{"formula": "InGaZnO4 in the amorphous phase", "case": "Zn atom (bonded to 5 O; 3.39 Å from the defect) at interstitial H (charge -1; as H on metal; nearest metals In at 1.9 Å, Ga at 2.0 Å, Zn at 2.6 Å, Ga at 3.1 Å and Zn at 3.4 Å)", "xc": "DFT-r2SCAN", "remark": "not checked against measurements; a learned potential made the glass; usually not the lowest form at this charge; without the cell's charged background, about 0.2 eV higher per unit of positive charge; with the core hole its sign may differ", "initial-state Zn 1s binding-energy shift (relative to its element's mean in the defect-free film) [eV]": -0.11, "initial-state Zn 1s binding-energy shift (relative to the same atom without the defect) [eV]": 0.12}